Computed values

[r2SCAN meta-GGA] amorphous Ga-Zn-O with Ga:Zn = 5:1, O atom (bonded to 3 Ga; 2.86 Å from the defect) (the higher in coupling of 2 such) at interstitial H (charge +1; as a hydroxyl; nearest metals Ga at 2.4 Å, Ga at 2.6 Å, Ga at 2.6 Å, Ga at 2.8 Å and Ga at 3.4 Å) (remark: such values missed their lab check; a learned potential made the glass; includes a lasting rearrangement of the glass): quadrupole coupling C_Q of ¹⁷O = 6.28 MHz, field-gradient asymmetry η = 0.29
[r2SCAN+rVV10] polar orthorhombic HfO2 with Zr substituting for 75% of the cations, stress-free, one quasi-random Zr24Hf8O64 cell (remark: not checked against measurements): mean optical permittivity = 4.98
[RPBE//r2SCAN+rVV10] clean Co(0001) surface, reaction WCl5 → WCl4* + Cl*, 0.84 nm² cell (remark: not checked against measurements; its electronic state is in doubt): reaction energy (from the separated reactants to the adsorbed products, with the surface annealed) = -1.85 eV
[PW6B95-D3(BJ)//ωB97X-D3(BJ)] vapor-phase conversion of RhCl(PF3)2 into RhH(NH2)Cl(PF3)2 via NH3 oxidative addition (remark: the same calculation in ωB97M-V missed its lab check on transition metals' reaction enthalpies): reaction enthalpy at 298 K = 28.3 kJ/mol
[DFT (PBEsol)] polar Pca2₁ phase of HfO2 with 6.25 cat.% Al and 6.25 cat.% Ta, stress-free, one quasi-random Hf28Al2Ta2O64 cell (remark: not checked against measurements): Hill bulk modulus = 202 GPa, Hill shear modulus = 105 GPa
[optB88-vdW//rev-vdW-DF2] SiF2 adsorbed on Si-terminated TaSi2(10-12) (remark: the same calculation in rev-vdW-DF2 missed its lab check): adsorption energy (negative if bound) = -1.70 eV, formation energy (against HF(g), SiH4(g) and H2(g)) = -2.89 eV
[harmonic transition-state theory on optB88-vdW//rev-vdW-DF2] reaction C2H5* + O* → C2H4* + OH* on the Ir(111) surface (remark: the same calculation in rev-vdW-DF2 missed its lab check on barriers): log10 of the forward rate constant in s⁻¹ (200 °C, per site at unit coverages) = -0.1, log10 of the forward rate constant in s⁻¹ (300 °C, per site at unit coverages) = 2.0, log10 of the forward rate constant in s⁻¹ (400 °C, per site at unit coverages) = 3.5, log10 of the backward rate constant in s⁻¹ (300 °C, per site at unit coverages) = 2.5
[r2SCAN + SOC + Boltzmann transport with a constant relaxation time] Lu5NiPb3 (P63/mcm), r2SCAN structure (remark: the same calculation in r2SCAN missed its lab check on Hall coefficients for a constant mean free path): ordinary weak-field Hall coefficient at 295 K (negative if electron-like) (field along a) = -3.88 ×10⁻¹⁰ m³/C, ordinary weak-field Hall coefficient at 295 K (negative if electron-like) (field along c) = -5.42 ×10⁻¹⁰ m³/C, ordinary weak-field Hall coefficient at 295 K (negative if electron-like) (averaged over directions) = -4.40 ×10⁻¹⁰ m³/C